When RbZnUTe₃ (space group #63) is calculated with DFT-r2SCAN, the ΔEf is -1.06 eV/atom.
When CaAuBi (space group #216) is calculated with DFT-r2SCAN, the ΔEf is -0.81 eV/atom.
We ran DFT-r2SCAN on NaNi₂O₄ (space group #12) and found that its ΔEf is -1.23 eV/atom.
We ran r2SCAN+rVV10 on CsZnAlAs₂ (space group #119) and found that its ΔEf is -0.65 eV/atom.